Simulation summary

low-density non-crystalline InGaZnO4 (mass density 5.24 g/cm³), O atom (of a hydroxyl; neighbours Ga at 1.89 Å (which has 4 O), Zn at 2.02 Å (4 O); H at 0.973 Å; 0.97 Å from the defect) at interstitial H (charge +1; as a hydroxyl; nearest metals Ga at 2.4 Å, Zn at 2.5 Å, Ga at 2.7 Å, Ga at 3.4 Å and Zn at 3.5 Å), 1 eV broadening, energy scale calibrated to ZnO's measured peak by LAK with a full core hole on r2SCAN geometries (remark: such values missed their lab check; a learned potential made the glass) => O K-edge absorption onset at a cross section of 0.25 Mb 533.40 eV, centre of gravity of the oxygen K-edge X-ray absorption spectrum over 528–548 eV 539.19 eV, 1st peak energy in O K-XANES (of 3 peaks) 536.3 eV, E_peak (O K-edge XAS, 2nd of 3 peaks) 538.2 eV, position of the 3rd of 3 oxygen K-edge X-ray absorption peaks 545.6 eV